Calculated properties

monoclinic Rb₂TeBr₂Cl₂I₂ (No. 12), uniaxially strained by -4.5% along [010], zero transverse strain
functional: GLLB-SC
remark: doubtful
electron effective mass m*: 0.55 m_e

tetragonal Mg₂Hg₂ZnTe₅ (No. 119)
functional: DFT-PBEsol
electron effective mass m*: 0.06 m_e

monoclinic benzene (C₆H₆), under 1 GPa
functional: r²SCAN+D3(BJ)
electron effective mass m*: 1.23 m_e

rhombohedral RbRhS₂ (No. 166)
functional: DFT-r2SCAN
electron effective mass m*: 0.40 m_e

CdSnP₂ chalcopyrite, biaxially strained by -1% in the (100) plane
functional: DFT-HSE06
electron effective mass m*: 0.09 m_e
measured: unstrained CdSnP2 (chalcopyrite, I-42d): electron mass = 0.036 m_e (300 K)

cubic Kr (No. 225), under 2 GPa
functional: rSCAN
electron effective mass m*: 0.41 m_e
measured: Kr (solid, Fm-3m) at ambient pressure: electron mass = 0.5 m_e (from Wannier series of methyl iodide impurity, impurity absorption spectra)

orthorhombic Ta₂MoO₈ (No. 35), shear strain of +2.25% between the [010] and [001] directions
functional: SCAN
remark: doubtful: the cells may differ in a second way, such as a distortion that only some of them made, so their differences needn't come from the stated change
electron effective mass m*: 1.79 m_e

C16H11ISe (P1)
functional: rVV10
remark: doubtful
electron effective mass m*: 2.12 m_e

tetragonal C₂HgN₂ (No. 122), under 4 GPa
functional: rev-vdW-DF2
electron effective mass m*: 1.10 m_e

monoclinic Mg₂Cd₂Se₃Te (No. 5)
functional: GLLB-SC
electron effective mass m*: 0.19 m_e

BaPdS2 (Cmcm)
functional: DFT (LDA)
electron effective mass m*: 0.55 m_e

orthorhombic InAlBP₃ (No. 44)
functional: DFT-PBEsol
electron effective mass m*: 0.34 m_e

trigonal GaAl₂P₃ (No. 156)
functional: WC
electron effective mass m*: 0.33 m_e

hexagonal P₂O₅ (No. 194)
functional: r²SCAN+D3(BJ)
electron effective mass m*: 0.54 m_e

BeGa2Te4 (I-4), +2% biaxial strain in the (001) plane
functional: PBEsol+D3(BJ)
remark: doubtful
electron effective mass m*: 0.24 m_e

ZnWO4 (P2/c), on the lattice of MnWO4
functional: WC
electron effective mass m*: 1.45 m_e